Calculated properties

Task: estimate the PBEsol result for the (100) face of orthorhombic Fe2Co in Fmmm (4.2 Å slab).
Answer: work function Φ 3.96 eV

Q: What does PBE+D3 give for a neutral Se-on-Te antisite (next to 1 Bi and 2 In) in a sheet of Bi2InSbTe3Se3 (20-atom cell, from the pure elements) (remark: doubtful: it includes the strain energy of another functional's geometry)?
A: The ΔEf is -0.28 eV.

Q: What does PBE give for the (10-10) face of trigonal Ta2N in P-3m1 (5.4 Å slab)?
A: The γ_surf is 3.00 J/m2.

Q: What does PBE give for the (0001) face of β-Si3N4 (7.3 Å slab)?
A: The γ_surf is 2.68 J/m2.
As measured, Si3N4 (phase not stated) has a mean surface energy of 1.8 J/m² (powder, clean, not oxidised).

Q: What does PBE give for the (010) surface of Ta2O5 in Cmmm (6.6 Å film)?
A: The avg. NN distance rNN is 1.941 Å, the geometric slab thickness excluding atomic radii is 4.552 Å and the shortest nearest-neighbor distance is 1.893 Å.

Q: What does PBE give for hcp Ru?
A: The DOS within ~0.2 eV of EF is 0.813 states/eV per atom and the Fermi-surface average of vF is 6.684 10⁵ m/s.

Task: estimate the PBEsol result for tetragonal Zr2SnGeO8 in I-42m.
Answer: formation energy -2.62 eV atom⁻¹

Q: What does PBE+D3(BJ) give for an ultrathin sheet of tetragonal CoSe in P4/nmm (3-layer slab)?
A: The avg. NN distance rNN is 2.304 Å, the thickness d from the bottommost to the topmost atom is 13.53 Å and the average interlayer spacing is 5.314 Å.

Task: estimate the PBEsol result for a neutral Cu-site vacancy in tetragonal KCu4S3 in P4/mmm (32-atom simulation cell).
Answer: mean radial displacement of the defect's first coordination shell (positive outward) -0.066 Å and largest displacement of a host atom 0.146 Å

Q: What does PBEsol+D3(BJ) give for Ge on the As site (next to 4 Al) in rhombohedral InGa2Al2As5 in R3m (6.67% Ge-doped)?
A: The calculated widest DOS gap near the Fermi level EF is 0.382 eV and the calculated electronic gap between occupied and empty levels is 0.000 eV.

Q: What does PBE give for a film, in (100) orientation, of ordered Hf0.5Zr0.5Si (about 11 Å thick, orientation given in the ordered crystal's axes, with titanium in place of the outermost zirconium)?
A: The work function Φ is 3.97 eV.

Q: What does PBE give for Br on the Te site (site 1 of 2) in monoclinic ordered ZnSe0.5Te0.5 in P2 (substituted fraction x = 1/6) (remark: doubtful: it includes the strain energy of another functional's geometry)?
A: The energy of substitution is 0.27 eV.